DFT results

Sr2ZrRuO6 (space group Fm-3m) | r2SCAN | log moment slope with log volume: 0.11 | hydrostatic bulk modulus: 181 GPa
Fe1 Pt6 Zr1 (space group P4/mmm) | r2SCAN | log moment slope with log volume: 0.22 | hydrostatic bulk modulus: 244 GPa
Mn$_3$Pd$_{12}$In (space group P4/mmm) | r2SCAN | log moment slope with log volume: 0.29 | hydrostatic bulk modulus: 161 GPa
Ni$_3$CoSe$_4$ (space group P$\bar{4}$3m) | r2SCAN | log moment slope with log volume: 0.95 | hydrostatic bulk modulus: 51.9 GPa
WFeB (space group Pnma) | r2SCAN | log moment slope with log volume: 2.58 | hydrostatic bulk modulus: 284 GPa
Y$_2$CoSi (space group Amm2) | r2SCAN | log moment slope with log volume: 1.44 | hydrostatic bulk modulus: 72.0 GPa
NbO$_2$ (space group P2$_1$/c) | r2SCAN | log moment slope with log volume: 2.70 | hydrostatic bulk modulus: 228 GPa; vs experiment: NbO2 (I41/a): bulk modulus = 235 GPa
CuIrO$_4$ (space group Cmmm) | r2SCAN | log moment slope with log volume: -0.21 | hydrostatic bulk modulus: 206 GPa